Computed values

DFT-r2SCAN gives zinc-blende GaN in F-43m (temperature: 300) a lattice thermal conductivity in its best direction at 300 K by the Boltzmann equation in r2SCAN of 223.96 W/(m K), a mean lattice thermal conductivity with one isotope of each element at 300 K by the Boltzmann equation in r2SCAN of 322.69 W/(m K), a share of the heat-carrying phonons' scattering that is by four-phonon collisions at 300 K by the Boltzmann equation in r2SCAN of 6 %, a free path beyond which half of the heat is carried at 300 K by the Boltzmann equation in r2SCAN of 291.3 nm, a lattice thermal conductivity along a at 300 K by the Boltzmann equation in r2SCAN of 223.96 W/(m K) and a lattice thermal conductivity along b at 300 K by the Boltzmann equation in r2SCAN of 223.96 W/(m K). Experiment gives GaN (P63mc) a thermal conductivity of 2 W/(cm K) (single crystal, 1e+18 carriers per cm³, in the basal plane, 298 K, n-type, laser flash).
DFT-r2SCAN gives Cu2As3P in P-1 an energy of formation of -0.04 eV per atom.